Calculated properties

crystal & symmetry & system & functional & remark & result \\
\hline
short-circuited LaNiO3/PbZr0.5Ti0.5O3/LaNiO3 (001) capacitor with a tetragonal P4mm film and LaO-terminated electrodes & - & 17 cation planes thick, ending in (Zr,Ti)O2, ordered alloy, cubic perovskite LaNiO3 strained to fit the film, abrupt single-domain model, at the interface that the polarization points toward & r2SCAN+rVV10 & not checked against measurements; the electrode is strained by up to 5.1% & out-of-plane separation Δz between the film's outermost cations and the electrode's terminating plane 2.19 Å; buckling Δz of the first electrode plane 0.69 Å; net charge of the nearer electrode half by Bader partitioning, normalised to interface area -0.25 e/nm²; ⟨q_Bader⟩ of the film's outermost O atoms -1.32 e; maximum protrusion of film oxygen beyond the film's outermost cations -0.25 Å \\
amorphous indium-gallium oxide (1:5 In:Ga) & - & H atom (neighbours Ga at 1.69 Å (which has 2 O), In at 1.92 Å (4 O); nearest O at 2.55 and 2.61 Å) at an O vacancy with one H 2.8 Å away (charge -1; as H on metal; the missing O was bonded to 3 Ga; the metals nearest to the vacant site are Ga at 1.5 Å, Ga at 1.7 Å, Ga at 2.2 Å, Ga at 3.2 Å and Ga at 3.3 Å) & r²SCAN & such values missed their lab check, which had only other elements; a learned potential made the glass; metals trap two of the electrons, and in HSE06 such forms are almost never as stable as charge +1 & nuclear quadrupole coupling constant C_Q of ²H 0.065 MHz; asymmetry ηQ of the quadrupole coupling tensor 0.34 \\
α-cristobalite SiO2(101) with 4.9 single silanols per nm² & - & etch step (*O)3Si(CH3) + HCl(g) → (*O)3SiCl + CH4(g) (HCl replacing CH3), 1.63 nm² cell & HSE06-D3(BJ)//r2SCAN+rVV10 & r2SCAN+rVV10 missed its lab check on barriers & activation energy from the adsorbed state 2.11 eV \\
β-Ga2O3 & C2/m & Ca on Ga's site next to a vacancy of Ga, on the Ga site with 4 O neighbours at a mean 1.84 Å and the Ga site with 6 O neighbours at a mean 2.00 Å, net spin 1 μB at charge -1 and 0 μB at charge -2 & r²SCAN & one charge is never the lowest (negative U); such values missed their lab check & relaxation energy in charge state -1, from the equilibrium geometry of charge state -2 1.01 eV; Huang-Rhys parameter for charge state -1, from the relaxed geometry of charge state -2 30; energy of the effective phonon mode at charge -1, 1D configuration coordinate for the -1/-2 transition 27 meV; relaxation energy in charge state -2, from the equilibrium geometry of charge state -1 1.56 eV; Huang-Rhys parameter for charge state -2, from the relaxed geometry of charge state -1 49; energy of the effective phonon mode at charge -2, 1D configuration coordinate for the -1/-2 transition 28 meV \\
orthorhombic zirconium disilicide (ZrSi2) & Cmcm & bound Cl–vacancy pair, with the vacancy on the Zr site,, V_Zr-trapped Cl, 3 Zr/7 Si coordination, host Si relaxed away from lattice sites, V_Zr formation counted, referenced to Cl2(g) and pure Zr & RPBE on rescaled r2SCAN geometries & not checked against measurements & heat of solution without zero-point correction 5.26 eV; ZPE-corrected solution energy (ZPE from r2SCAN) 5.28 eV \\
amorphous indium-gallium oxide (1:2 In:Ga) & - & O atom (neighbours Ga at 1.83 Å (which has 4 O), Ga at 1.93 Å (4 O), Ga at 1.94 Å (5 O)), quenched, defect-free, sample ID 6 & LAK ΔSCF on r2SCAN geometries & not checked against measurements; a learned potential made the glass & O 1s BE shift vs. mean O BE of the defect-free film 0.66 eV \\
NH2/NH-terminated β-Si3N4(0001) (6.0 and 6.0 nm⁻², respectively) & - & etch step (*N)2(*NH)Si(NH2) + HCl(g) → (*N)2(*NH)SiCl + NH3(g) (HCl replacing NH2), lateral cell area of 1.50 nm² & r2SCAN+rVV10 & - & zero-point contribution to the reaction energy with reactants and products both at infinite separation 0.06 eV \\
monoclinic zirconium dioxide & P21/c & N–Ca defect pair (NO–CaZr), charge +2, spin 1/2, on the O site with 3 Zr at a mean 2.09 Å, about C1 symmetry, nucleus: O with 1 N at 1.33 Å, 2 Zr at 2.22 to 2.49 Å and 1 Ca at 2.30 Å, 1.33 Å from the atom with the most spin & HSE06 & - & ¹⁷O principal hyperfine coupling constant (smallest in magnitude) 12.4 MHz; ¹⁷O A-tensor eigenvalue of intermediate magnitude 15.1 MHz; ¹⁷O HFC principal value Aii (greatest in magnitude) -84.6 MHz; core correction A1c to the ¹⁷O Fermi-contact hyperfine coupling 25.1 MHz \\